First-principles data

PBE gives monoclinic zinc tin nitride ZnSnN2 (No. 8) a theoretical density of 6.271 g/cm³ and an average nearest-neighbor distance ⟨dNN⟩ of 2.064 Å.

PBEsol predicts that monoclinic CoGe (+1.2% (001) biaxial strain) has a mean atomic volume of 13 Å3/atom.